When interstitial O at the 1/2⟨110⟩ 60° dislocation in Au (space group Fm-3m) (Burgers vector 1/2⟨110⟩, line along ⟨110⟩, glide plane (111), one defect per 8.7 Å of line) is calculated with DFT-PBEsol, the distance from O to its nearest atom (at the core) is 2.17 Å, the Löwdin charge of O (at the core) is -0.90 e, the distance of its best site from the core's centre is 2.9 Å and the excess Voronoi volume of its best site in the clean core is 2.9 %.
When oxygen on the carbon sublattice at the C-core Lomer dislocation in CSi (space group F4̄3m, cubic) (Burgers vector 1/2⟨110⟩, line along ⟨110⟩, glide plane (001), core structure: 5/7 ring, one defect per 12.3 Å of line) is calculated with DFT (r2SCAN) (remark: the crystal between the cell's cores is strongly sheared), the distance from O to its nearest atom (at the core, charge +2) is 1.83 Å, the Löwdin charge of O (at the core, charge +2) is -0.67 e, the distance of its best site from the core's centre (charge +2) is 2.6 Å and the excess Voronoi volume of its best site in the clean core (charge +2) is -13.3 %.
When substitutional O on the Sb site at the Al-core 30° Shockley partial in AlSb (space group F4̄3m, cubic) (Burgers vector 1/6⟨112⟩, line along ⟨110⟩, glide plane (111), core structure: glide set, with its core atoms paired along the line, one defect per 17.5 Å of line) is calculated with DFT (r2SCAN), the distance from O to its nearest atom (at the core, charge +1) is 1.86 Å, the Löwdin charge of O (at the core, charge +1) is -0.81 e, the distance of its best site from the core's centre (charge +1) is 3.0 Å and the excess Voronoi volume of its best site in the clean core (charge +1) is 0.3 %.